Calculations on boron replacing nitrogen (BN) in alpha-Si₃N₄ in P31c (on the 2a site with 3 Si neighbours at a mean 1.73 Å) with DD-RSH-CAM yield an emission width at 300 K (hole capture at charge -1) of 0.75 eV.
With r2SCAN+rVV10, we obtain for the reaction Si-O + HF → Si-F + H-O of one molecule with one Si-O bond in organosilicate glass (SiCOH) with two methyl groups to three Si (modelled as Si27C18O45H54) (at one 1.64 Å bond picked for a low transition state, with the attacked Si bonded to 3 O and 1 C, and the leaving O to 2 Si at an angle of 127° to the bond, with the molecule beside it, before it reacts) (remark: the glass is a bond-switching model) a distance from the attacked Si to the leaving O of 1.67 Å, a distance from the attacked Si to the molecule's F of 3.74 Å, a distance from the molecule's F to the transferred H of 0.96 Å and a distance from the leaving O to the transferred H of 1.62 Å.
Calculations on the aqueous cleavage of the Sn-O bond of Sn(OH)3-OGa(OH)2(H2O) (a cluster model of an oxide of In, Ga, Zn or Sn, such as IGZO or ITO) by H3PO4 (3 further explicit waters, etchant at 1 mol/L, a path on which the metal first binds the new group) with r2SCAN-D4/SMD//B3LYP-D4 (remark: this method missed its lab check; in ωB97M-V/SMD it lies below a neighboring minimum, so is no barrier from that side; includes the metal's uptake of water; the metal may hold too few waters; forms with a further bridge, which can be much lower, were left out) yield a Gibbs energy of the fourth transition state relative to the separated reactants (Sn-O breaks, 25 °C) of -49.9 kJ/mol.
Calculations on SiFCH3* → SiCH3* + F* on the Si-terminated C54-TiSi2(111) surface with rev-vdW-DF2 (remark: this method missed its lab check) yield an activation barrier from the adsorbed reactant of 0.76 eV.